Calculated properties

r2SCAN+rVV10 gives Ag3Sc3ZrTe8 (R-3m) a hole mass (in the ab plane) of 0.17 m_e and a hole mass (along c) of 1.0 m_e.